With PBE, we obtain for SnTi2Sr3O9 in P4/mmm (+3% biaxial strain in the (001) plane) a strain along the (001) plane normal of -1.620 %.